First-principles data

Nb4Mo3Rh (space group Pmmm)
functional: DFT-r2SCAN
hyperbolic bandwidth: 0.00 eV
average interband dielectric loss factor ε″ over the 800–2500 nm band: 61

TlCd2InCl6 (space group C2/c)
functional: r²SCAN+rVV10
occupation n_6s per Tl atom: 2.0
barycentre of the filled part of the Tl 6s band referenced to the valence band edge E_v: -3.47 eV
occupation n_6p per Tl atom: 0.8
occupation n_4d per Cd atom: 10
barycentre of the filled part of the Cd 4d band referenced to the valence band edge E_v: -7.86 eV
occupation n_5s per In atom: 1.9

MgRh3B (space group Pm-3m)
functional: DFT-r2SCAN
formation energy per atom: -0.41 eV per atom

SrNiGe3 (space group I4mm)
functional: DFT-r2SCAN
σ_abs/V for a small spherical nanoparticle in water at λ = 400–700 nm: 13 μm²/μm³
σ_abs/V for a small spherical nanoparticle in water at λ = 700–1350 nm: 5.6 μm²/μm³

AgMnO4 (space group P21/c)
functional: DFT-r2SCAN
K/μ: 2.82
longitudinal speed of sound: 3.32 km s⁻¹
transverse wave speed c_T: 1.63 km s⁻¹
mean sound velocity v_m: 1.83 km s⁻¹
T_Debye: 229 K
glass limit of κ_lat: 0.65 W/mK

NaGaPH (space group P3m1)
functional: r²SCAN shifted to the HSE06 gap
direct absorption onset at α = 1 μm⁻¹: 3.17 eV
calculated absorption onset relative to the band gap: 0.54 eV
direct absorption onset at α = 10 μm⁻¹: 3.65 eV
direct-transition absorption coefficient α(589 nm): 0.00 per μm
limiting efficiency of a 0.5-micrometre-thick solar cell based on the direct absorption spectrum: 2.4 %

Cs2Fe2Br7 (space group Cm)
functional: r²SCAN+U+rVV10
electron effective mass m* parallel to the reciprocal axis a*: 3.9 m_0

Mn4InC2As (space group P-6m2)
functional: DFT-r2SCAN
formation energy per atom: -0.07 eV per atom

MnPd12Ga3 (space group P4/mmm)
functional: DFT-r2SCAN
V/N: 14.7 Å3/atom

Ag2VO2(PO4) (space group C2/m)
functional: DFT-r2SCAN
occupation n_4d per Ag atom: 9.9
barycentre of the filled part of the Ag 4d band referenced to the valence band edge E_v: -1.41 eV
occupation n_3d per V atom: 2.9
barycentre of the filled part of the V 3d band referenced to the valence band edge E_v: -4.05 eV
occupation n_3p per P atom: 1.0
barycentre of the filled part of the P 3p band referenced to the valence band edge E_v: -6.01 eV

UIrSi3 (space group I4mm)
functional: DFT-r2SCAN
interband contribution to ε_2 at 3 eV: 19
interband contribution to ε_2 at 5 eV: 12

HgCo(CO3)2 (space group R-3)
functional: r²SCAN+U shifted to the HSE06 gap
direct absorption onset at α = 1 μm⁻¹: 4.04 eV
calculated absorption onset relative to the band gap: 0.87 eV
direct absorption onset at α = 10 μm⁻¹: 4.66 eV
direct-transition absorption coefficient α(589 nm): 0.00 per μm
limiting efficiency of a 0.5-micrometre-thick solar cell based on the direct absorption spectrum: 0.1 %

SrMg11Al (space group C2/m)
functional: DFT-r2SCAN
maximum ρλ over the transport axes: 21.0 ×10⁻¹⁶ Ω m²

K3La2PaSe6 (space group C2/m)
functional: DFT-HSE06
calculated electronic band gap: 0.00 eV

Zr2Ru6B (space group Fm-3m)
functional: DFT-r2SCAN
wavelength of the dip in R(λ): 510 nm
reflectivity at the dip: 49 %

Cs2NpAt6 (space group Fm-3m)
functional: r²SCAN+rVV10
CBM effective mass: 4.40 m_0